We ran PET-OMat-S+D3(BJ) (machine-learned potential) on a 2D slab of PbZnSe₂ (+1.5% biaxial strain in its plane) and found that its lowest optical phonon at the zone centre (negative if imaginary) is 21.68 cm⁻¹.